crystal, system, functional, remark, surface work function in the presence of the adsorbate [eV]
0.25 ML O(hcp)/Ru(0001)-(2×2), "reacted O2 (split into 2 × O (on Ru)), adsorption density 0.99 nm⁻²", r2SCAN on r2SCAN+rVV10 geometries, other products may be lower, 5.60